Calculated properties

Lu2MnTiO6 (P21/c) by r2SCAN+U → energy offset ΔE to the next same-spin valence band 0.00 eV